HSE gives rhombohedral cesium praseodymium sulfide CsPrS2 (R-3m) (remark: 4f levels left out) a theoretical minimum vertical gap between the valence and conduction bands of 3.42 eV.